Computed values

[r2SCAN] Y6Mg3Zn in P21/m: atomic volume = 28 A^3/atom
[r2SCAN] LaNi2RuGa4 in R-3m: atomic volume = 17 A^3/atom
[r2SCAN] Sc3Cu2Ga9 in Immm: atomic volume = 16 A^3/atom
[r2SCAN] LiTlPtF6 in P-31c: atomic volume = 16 A^3/atom
[r2SCAN] strontium hexafluorogermanate in R-3m: atomic volume = 12 A^3/atom
[r2SCAN] Y2PtAl6Si4 in R-3m: atomic volume = 19 A^3/atom
[r2SCAN] SrZn2Ga3 in P6/mmm: atomic volume = 20 A^3/atom
[r2SCAN+rVV10] Sc3Te4 in R3m: atomic volume = 29 A^3/atom